Simulation summary

With DFT-HSE06, we obtain for a gallium monovacancy paired with substitutional tin on the gallium site in zinc-blende gallium monoarsenide (F-43m, No. 216) (charge 0, spin 1, about Cs symmetry, nucleus: As with 3 Ga at 2.44 to 2.46 Å, with the most spin) (remark: probably depends on the cell's size; rough, as it's sensitive to the k-mesh) a ⁷⁵As nuclear quadrupole coupling constant of 69.8 MHz and an asymmetry of the EFG tensor of 0.06. With HSE06-D3(BJ)//r2SCAN+rVV10 with a CCSD(T) cluster correction, we obtain for the etch step (*NH)2(*O)SiF + HF(g) + HF(g) → (*NH)2SiF2 + *OH + HF(g) (HF breaking the Si-O back bond, with a second HF as the proton's relay; NH in place of two of the site's O neighbours) on hydroxylated α-cristobalite SiO2(101) (4.9 OH/nm², single silanols) (in-plane cell area of 1.63 nm²) (remark: not checked against measurements; a better way to the gas may need less) an energy required to desorb the volatile reaction product of 0.46 eV. With r2SCAN on r2SCAN+rVV10 geometries, we obtain for intact adsorbed Hf(NMe2)4 on clean (100) facet of the cubic polymorph of TaN (distorted structure) (surface concentration Γ = 0.65 nm⁻²) (remark: the thin slab distorts; the surface is metastable, as it has a lower form) an adsorbate-modified work function of 2.42 eV. With RPBE//rev-vdW-DF2, we obtain for the dissociation of HCHO* into HCO* and H* on the Si-terminated HfSi(210) surface (lattice parameters b < c < a) (remark: not checked against measurements) a reaction energy with each species adsorbed separately of 0.33 eV. With DFT-HSE06, we obtain for V_Si close to the interface between nitrided SiO2 and the polar faces of 4H-SiC (0.6 Å into the 4H-SiC from interface 1, the Si face, (0001), of 4H-SiC against nitrided SiO2, at a site bonded to 3 C + 1 N) (remark: one site in one model; a broken-symmetry spin state; this method missed its lab check) an isotropic part of the C-13 hyperfine tensor on the atom with the most spin, charge state -1 of 116.0 MHz. With PBEsol on r2SCAN geometries, we obtain for Ir migration by the interstitial mechanism in NbB2 (P6/mmm) (remark: not checked against measurements) a barrier to migration parallel to the (001) plane of 4.26 eV, an upper bound on the migration barrier for three-dimensional diffusion of 4.50 eV, a solution energy at the highest saddle point, relative to bulk Ir of 10.95 eV, a relative energy of the true interstitial configuration, referenced to the most stable configuration with the atom on a host site of 4.10 eV and a migration barrier for purely interstitial diffusion, without occupying a host lattice site of 0.20 eV. Calculations on antipolar orthorhombic (Pbca) Hf0.5Zr0.5O2 doped with 6.25 cat.% Mg, charge-compensated by oxygen vacancies on 3.12% of the O sites (film constrained in plane to the (111) net of the polar phase, biaxially strained by -2%, own lowest-energy orientation, alloy modeled by one Hf15Zr15Mg2O62 SQS) with DFT-PBEsol (remark: not checked against measurements) yield a ΔE relative to the polar Pca2_1 film of -14.2 meV per formula unit. Calculations on CH3CH2OH adsorbed on Ru(0001) precovered with 2.9 CH2CHCH2 per nm² (1.02 nm² cell) with rev-vdW-DF2 (remark: this method missed its lab check on clean surfaces; it binds differently on the clean surface) yield a coverage-induced change in adsorption energy from the clean surface (positive if weaker) of 0.22 eV. With G0W0@ωB97X-D3(BJ)//ωB97X-D3(BJ), we obtain for gaseous Ge(NH2)2 (name: diamidogermanium) a BE of occupied level 7 (levels counted from the highest, degeneracies grouped) of 17.3 eV. With harmonic transition-state theory on RPBE//rev-vdW-DF2, we obtain for the reaction Si3H8* → SiH3SiH2SiH2* + H* on Si-terminated tetragonal WSi2(112) precovered with 9.6 CO per nm² (1.24 nm² cell) (remark: the layer has a lower arrangement that the search missed; the surface itself rearranges; counts from the reactant's rearranged layer; the top may be too high, as its layer is in a higher form than the reactant's; the search may have missed a lower arrangement of the layer; may include a further rebuilding of the surface; the layer is metastable; only an estimate, as no saddle converged) a log10(sr) at 300 °C, with sr the reactive sticking coefficient without blocking by the layer of -22.7. With r2SCAN with HSE06 band edges, we obtain for substitutional potassium on the boron site in c-boron monophosphide (using elemental reference phases for the atomic chemical potentials) (remark: not converged with the cell's size; not checked against measurements) a formation energy (EF = Eg/2) of 9.28 eV and a thermodynamically stable charge state at EF = E_VBM + Eg/2 of 0.00 e. Calculations on an aluminum monovacancy paired with substitutional germanium on the aluminum site in wurtzite aluminium nitride (P63mc, No. 186) (charge +1, spin 3/2, about Cs symmetry, nucleus: Al with 4 N at 1.87 to 1.90 Å, 4.61 Å from the atom with the most spin) with DD-PBE0 on HSE06 geometries yield a ²⁷Al quadrupolar coupling constant of 4.51 MHz and a spin density integrated over the atom's Voronoi cell of -0.002 electrons. Calculations on an O atom (bonded to 1 In and 3 Zn at 1.95 to 2.13 Å) in amorphous In-Zn mixed oxide with a molar In-to-Zn ratio of 1:5 (melt-quench model no. 5, without defects) with HSE06 on r2SCAN geometries (remark: such values missed their lab check; a learned potential made the glass) yield a ¹⁷O quadrupolar coupling constant C_Q of -2.61 MHz. With r2SCAN on HSE06 geometries, we obtain for substitutional scandium on the silicon site in sinoite (disilicon dinitride oxide) (charge 0, spin 1/2, about C1 symmetry, nucleus: Si with 1 O at 1.62 Å and 3 N at 1.71 to 1.75 Å, 1.75 Å from the atom with the most spin) a spin density integrated over the atom's Voronoi cell of -0.003 electrons. With DFT-r2SCAN, we obtain for an In atom (bonded to 6 O; 3.65 Å from the defect) at interstitial H (charge -1; as a hydroxyl; nearest metals Ga at 2.3 Å, Ga at 2.8 Å, Ga at 2.8 Å, Ga at 2.8 Å and Ga at 3.2 Å) in amorphous In-Ga mixed oxide with a molar In-to-Ga ratio of 1:5 (remark: such values missed their lab check, which had only other elements; a learned potential made the glass; the structure isn't a minimum in HSE06; metals trap two of the electrons, and in HSE06 such forms are almost never as stable as charge +1) a quadrupole coupling constant C_Q of ¹¹⁵In of 156 MHz and an asymmetry ηQ of the quadrupole coupling tensor of 0.52. With LAK on r2SCAN geometries, we obtain for an O atom (of a hydroxyl; neighbours Ga at 1.91 Å (which has 5 O), Zn at 1.94 Å (4 O); H at 0.975 Å; 0.97 Å from the defect) at interstitial H (charge +1; as a hydroxyl; nearest metals Zn at 2.3 Å, Ga at 2.4 Å, Ga at 2.9 Å, Zn at 3.0 Å and Ga at 3.1 Å) in amorphous Ga-Zn mixed oxide with a molar Ga-to-Zn ratio of 2:1 (remark: such values missed their lab check; a learned potential made the glass; includes a lasting rearrangement of the glass) a ¹⁷O quadrupolar coupling constant C_Q of 6.95 MHz and an asymmetry ηQ of the quadrupole coupling tensor of 0.80.